Calculated properties

Compound  Space group  System  Functional  Remark  Result
zinc-blende gallium(III) phosphide  -  pair made of a Te atom occupying a P lattice site and an O atom occupying a P lattice site (TeP–OP), charge +1, spin 1/2, about C1 symmetry, nucleus: Ga with 3 P at 2.36 to 2.37 Å, with the most spin  r2SCAN on HSE06 geometries  this charge is never the stable one  atomic spin population (Voronoi partitioning) 0.381 electrons
gaseous Mg(OH)(acac)  -  name: (acetylacetonato)(hydroxo)magnesium  binary-encounter-Bethe (BEB) theory on G0W0 levels//ωB97X-D3(BJ)  not checked against measurements  k_iz (Maxwellian, T_e = 2 eV) 4.7e-16 m³/s; k_iz (Maxwellian, T_e = 3 eV) 3.7e-15 m³/s; k_iz (Maxwellian, T_e = 5 eV) 2.4e-14 m³/s; k_iz (Maxwellian, T_e = 10 eV) 1.3e-13 m³/s
Al,Mo:HfO2, orthorhombic Pbcn, 6.25% Al + 3.12% Mo on cation sites  -  fully relaxed, single Hf29Al2MoO64 SQS  LDA  not checked against measurements  ΔE vs. Pca2_1 80.9 meV per formula unit
wurtzite zinc(II) oxide  P63mc, #186  pair made of a S atom occupying an O lattice site and a Na atom occupying a Zn lattice site (SO–NaZn), energetically preferred configuration in each charge state  DD-r2SCAN  the pair may not be bound; not checked against measurements  trace of the relaxation volume tensor for q = -1, E_F at the VBM 14.9 Å³; relaxation volume for q = -1, E_F at the CBM 12.4 Å³; biaxial strain coefficient of the formation energy ((001) plane, tensile strain positive) in charge state -1, Fermi energy at the valence-band maximum -174 meV/%; ∂E_form/∂ε for [100] uniaxial loading with free lateral relaxation, tensile strain positive, charge -1, Fermi energy at the VBM -48 meV/%